At the vdW-DF2 level, NH2 on an otherwise clean Cu(111) surface (coverage 1.14 per nm², intact) shows a closest bonding distance of adsorbate N to surface Cu of 2.02 Å.
At the RPBE//rev-vdW-DF2 level, CHC(C)C(a) → CCC(a) + CH(a) on the ruthenium (10-15) surface (remark: not checked against measurements) shows a reaction energy with each species adsorbed separately of -0.79 eV.
According to harmonic transition-state theory on RPBE//rev-vdW-DF2, Ti(HCl)(NH)Cl3(ads) → Ti(NH)Cl3(ads) + HCl(ads) on mixed-terminated (N/Ti) TiN(100) (remark: freeing the products takes more than this barrier; only an estimate, as no saddle converged; a reactant or product has no intact minimum) has a 200 °C forward rate constant, log10(k/s⁻¹) of 13.0, a 300 °C forward rate constant, log10(k/s⁻¹) of 12.9 and a 400 °C forward rate constant, log10(k/s⁻¹) of 12.8.
At the binary-encounter-Bethe (BEB) theory on Hartree-Fock orbitals with an ωB97M-V threshold level, gaseous Rh(MeCp)(cod) (name: (1,5-cyclooctadiene)(methylcyclopentadienyl)rhodium) (remark: not checked against measurements; Hartree-Fock's electronic state may differ from DFT's) shows a total electron ionization cross section at 50 eV of 35.9 Å², a total electron ionization cross section at 70 eV of 38.1 Å², a total electron ionization cross section at 100 eV of 37.2 Å², a total electron ionization cross section at 200 eV of 29.7 Å², a total electron ionization cross section at 500 eV of 17.5 Å² and a total electron ionization cross section at 1000 eV of 10.6 Å².
According to HSE06 + Boltzmann transport with a constant mean free path, SrPd2Si2 (space group I4/mmm) (r2SCAN structure) (remark: the same calculation in r2SCAN missed its lab check) has a nH(295 K) from the magnitude of the mean Hall coefficient of 16.8 ×10²² cm⁻³ and a Hall mobility at 295 K normalized to a 1 nm mean free path of 0.337 cm²/Vs.
According to a collision-limit estimate on r2SCAN-D4//PBE0-D3(BJ), the gas-phase reaction Al(vinyl)Cl2 → AlCl2 + vinyl (remark: not checked against measurements) has an upper bound on log10(k∞/s⁻¹) at 200 °C of -20.1, an upper bound on log10(k∞/s⁻¹) at 300 °C of -13.3 and an upper bound on log10(k∞/s⁻¹) at 400 °C of -8.6.
According to ωB97M-V//r2SCAN+rVV10 with a CCSD(T) cluster correction, the reaction GeH4(g) + H* → GeH3* + H2(g) (exchange with a surface group; the molecule's Ge atom gives one of its own H atoms to the leaving group, and takes the surface's) at a surface Si atom on hydrogen-terminated Si(110) surface (1.25 nm² cell) (remark: not checked against measurements) has an activation energy with respect to the adsorbed reactant of 2.22 eV, a TS energy vs. separated reactants of 2.03 eV, a backward barrier from the adsorbed products of 2.30 eV and an overall barrier height, largest energy difference between any state and a later, higher one, counting desorption of 2.22 eV.
At the r2SCAN+rVV10 level, Zn/1H-WS2 monolayer with one upper-face S monovacancy (one Zn atom, no substrate) (at the transition state for passing through) shows a signed height from the midplane of the layer, positive above of -1.64 Å, an electrons lost by Zn according to Bader charge analysis of 0.63 e, a m_Hirshfeld(Zn) of 0.09 μB, a total spin moment of the cell of 2 μB, a r_min(Zn–S) of 2.09 Å and a r_min(Zn–W) of 2.43 Å.
According to RPBE//rev-vdW-DF2, HCl* → Cl* + H* on Cl-precovered Mo(321) (9.0 Cl atoms/nm²) (1.11 nm² cell) (remark: not checked against measurements; the layer rearranges into a higher form than its reference, and a lower one may exist) has a reaction energy with each species adsorbed separately of -0.62 eV.
According to LAK on r2SCAN geometries, a Ga atom (with a share of the trapped electrons; neighbours O at 1.92, 1.94 and 1.94 Å; nearest metal Zn at 2.48 Å; 3.1 Å from the defect) at interstitial H (charge -1; as a hydroxyl; nearest metals Ga at 2.4 Å, Ga at 2.5 Å, Zn at 2.8 Å, Ga at 2.9 Å and Ga at 3.1 Å) in InGaZnO4 in the amorphous state (remark: such values missed their lab check; a learned potential made the glass; metals trap two of the electrons, and in HSE06 such forms are almost never as stable as charge +1) has a C_Q (e²qQ/h) of ⁷¹Ga of -27.8 MHz and an electric-field-gradient (EFG) asymmetry η of 0.07.
According to r2SCAN + spin-orbit coupling + Boltzmann transport with a constant mean free path, RhB (space group P6_3/mmc) (r2SCAN structure) (remark: the same calculation in r2SCAN missed its lab check; a component's sign depends on the scattering that is assumed) has a weak-field ordinary Hall coefficient at 295 K with the magnetic field along the a axis of 1.44 ×10⁻¹⁰ m³/C, a low-field ordinary RH (295 K, H ∥ c) of 0.566 ×10⁻¹⁰ m³/C and a direction-averaged ordinary low-field Hall coefficient RH at 295 K (negative for electrons) of 1.15 ×10⁻¹⁰ m³/C.
At the PBEsol ΔSCF on r2SCAN geometries level, an O atom (bonded to 2 Zr at 2.03 to 2.09 Å and 1 Hf at 2.05 Å; 3.8 Å into the orthorhombic Hf0.5Zr0.5O2 from the electrode's outer plane that the polarization points away from) in a stack of orthorhombic Hf0.5Zr0.5O2 thin film between (111)-oriented TiN electrodes, with 5.6 additional oxygen atoms per square nanometer (remark: atoms' shifts narrowly missed their lab check; one small model of the interface; the oxide has a head-to-head domain wall; the shift's zero is unsure by a few tenths of an eV) shows an O 1s binding energy shift with respect to the average peak position in orthorhombic Hf0.5Zr0.5O2 at 3–5.5 Å from the metal of -0.49 eV, an initial-state part of the O 1s shift (relative to the mean line 3 to 5.5 Å from the metal in the orthorhombic Hf0.5Zr0.5O2) of -0.49 eV and a final-state (screening) part of the O 1s shift (relative to the mean line 3 to 5.5 Å from the metal in the orthorhombic Hf0.5Zr0.5O2) of 0.00 eV.
According to PBE0-D3(BJ) on r2SCAN+rVV10 geometries, one Ar atom in HfSiO4 in the amorphous state (at one cell's lowest site, centred 3.32 Å from the nearest atom of the undisturbed glass, closest contact Ar to O 3.37 Å) (remark: not checked against measurements; a learned potential made the glass) has an incorporation energy relative to the isolated gas species (negative if bound) of -0.28 eV.
According to DFT-HSE06, an interstitial O2 molecule in a-InZnO with In:Zn = 1:5 (remark: a learned potential made the glass; not checked against measurements, and a related check on crystals missed; the sites that gave a value needn't be typical) has a s.d. of the 0/-2 charge transition level (CTL) among sites beside voids of 0.31 eV and a s.d. of the 0/-1 charge transition level (CTL) among sites beside voids of 0.35 eV.
According to r2SCAN-D4//ωB97X-D3(BJ), the gas-phase dissociative electron attachment e⁻ + GeCl2(OEt) → GeCl2⁻ + OEt (remark: not checked against measurements; a structure keeps a stray imaginary mode) has a minimum energy thermochemically required for the reaction at 0 K of 0.17 eV.
According to RPBE on r2SCAN geometries, vacancy-mediated migration of Cu in MoSi2 (space group I4/mmm) (on Si's site, paired with a vacancy of Si) (remark: the same calculation in r2SCAN missed its lab check; may not be converged with the cell's size; a lower, disordered structure isn't counted) has a diffusion activation energy at constant vacancy concentration of 0.89 eV.